Simulation summary

Compound & Symmetry & System & Theory & Remark & Result \\
\hline
tantalum digermanide & I4/mmm, No. 139 & - & BEEF-vdW & - & density of states within about 0.2 eV of the Fermi level 0.285 states/eV per atom; mean Fermi velocity 7.728 10⁵ m/s \\
AlCd₂N₄P & Pmn2₁, No. 31 & - & WC & - & calculated band gap 1.09 eV \\
KLaRbS₄Y & P2/m, No. 10 & - & PBEsol & - & hole mass (harmonic mean over directions) 0.647 m_e; shear modulus (Hill average) 25.45 GPa; Young's modulus (Hill average) 63.85 GPa; highest zone-centre vibration of the computed cell 266.2 cm⁻¹; Poisson's ratio (Hill average) 0.255; longitudinal speed of sound in a polycrystal 4.617 km/s \\
ordered In₀.₇₅Al₀.₂₅P₀.₅As₀.₅ & Amm2, No. 38 & - & r2SCAN & - & lowest optical phonon at the zone centre (negative if imaginary) 47.84 cm⁻¹ \\
AgCoTe₄ & P2/m, No. 10 & - & HISS & - & calculated band gap 0.00 eV \\
C₄Sn₃Ti & P3m1, No. 156 & - & LC-ωPBE & - & calculated smallest direct gap 7.443 eV \\
B19 IrW & - & +1.6% equibiaxial strain in (001), other strain components zero & TM & - & density of states within about 0.2 eV of the Fermi level 0.623 states/eV per atom; mean Fermi velocity 5.642 10⁵ m/s; energy relative to the unstrained cell 20.02 meV/atom; mean in-plane stress, positive in tension 13.25 GPa \\
Br₃CsIn & Imm2, No. 44 & -4.5% equibiaxial strain in (001), other strain components zero & SevenNet-0 (machine-learned potential) & - & energy relative to the unstrained cell 11.84 meV/atom; mean in-plane stress, positive in tension -1.029 GPa \\
Ag₃AuCa & I4mm, No. 107 & - & PBEsol & - & calculated band gap 0.00 eV \\
CaCo2SiPb & I4mm & - & MACE-MPA-0 (machine-learned potential) & without LO-TO splitting & top optical phonon 357 cm-1 \\
Br₆CdInRb & P312, No. 149 & - & r2SCAN+D3(BJ)-ATM & without LO-TO splitting & top optical phonon 188 cm-1 \\
ordered Ga₀.₇₅Al₀.₂₅P₀.₂₅As₀.₇₅ & P3m1, No. 156 & (0001) plane strained biaxially by -1% & PBE0 & - & calculated smallest direct gap 2.500 eV \\